formula, space group, case, functional, ⁶⁷Zn electric quadrupole coupling e²qQ/h [MHz], η_EFG, Voronoi spin population of the atom [electrons], PAW-sphere s spin population of the atom [electrons], integrated d spin density inside the atomic PAW sphere [electrons]
wurtzite ZnO, P63mc, "Tc on Zn's site, charge +1, spin 2, about Cs symmetry, nucleus: Zn with 4 O at 1.95 to 2.01 Å, 3.06 Å from the atom with the most spin", HSE06, 17.4, 0.09, 0.005, 0.003, 0.002